First-principles data

We ran r2SCAN+rVV10 on C14H16CdN2O6S (space group No. 15) and found that its average Bader charge of N is -1.33 e, its average Bader charge of H is 0.22 e, its average Bader charge of Cd is 1.38 e, its average Bader charge of C is 0.14 e, its average Bader charge of O is -1.37 e and its average Bader charge of S is 4.06 e.
We ran r2SCAN+rVV10 on TlCeZnTe3 (space group No. 63) and found that its CBM effective mass is 13.00 m0.
When KCdAs (space group No. 129) is calculated with r2SCAN+rVV10, the average Bader charge of K is 0.75 e, the average Bader charge of Cd is 0.43 e and the average Bader charge of As is -1.19 e.
We ran r2SCAN on LaTa4Ge2 (space group No. 65) and found that its real part of the relative permittivity at 633 nm is 2.3 and its imaginary dielectric function ε2(633 nm) is 19.
We ran r2SCAN on ScHf3Al8 (space group No. 156) and found that its optical reflectivity R at 450 nm is 56 %, its optical reflectivity R at 550 nm is 58 %, its optical reflectivity R at 633 nm is 56 % and its optical reflectivity R at 650 nm is 56 %.
When PdPtF5 (space group C2/c) is calculated with r2SCAN, the shortest Pt–F bond length is 1.95 Å and the shortest Pd–F bond length is 2.02 Å.
We ran r2SCAN+U shifted to the HSE06 gap on NiCr3(PO4)4 (space group No. 6) and found that its long-wavelength refractive index is 2.17, its optical dielectric constant is 4.69, its RI at 589 nm is 1.68, its optical birefringence (λ → ∞) is 0.300, its optical birefringence at 589 nm is 0.385 and its photon energy at which the direct absorption coefficient reaches 1 μm⁻¹ is 1.41 eV.
When Sc3Cu2Ag (space group No. 123) is calculated with r2SCAN, the shear modulus G is 40.9 GPa, the E is 107 GPa, the Poisson coefficient is 0.31, the theoretical density is 5.71 g/cm³, the bulk modulus (K) is 93.4 GPa and the universal anisotropy index (5G_V/GR + KV/KR − 6) is 0.28.